Simulation summary

The (010) facet of orthorhombic Zr$_{3}$AlC (#63) was studied in r2SCAN, where its γ$_{surf}$ equals 1.8 J/m2.

Within r2SCAN, rhombohedral Zr$_{2}$MnFe$_{3}$ (#166) is found to have a volume per atom of 15 A^3/atom.

BaMg4Ge2 (P42/mnm) was studied in PBEsol, where its volume per atom equals 24 A^3/atom.

hexagonal RbYTe$_{2}$ (#194) was studied in r2SCAN, where its r2SCAN electronic dielectric constant equals 5.72.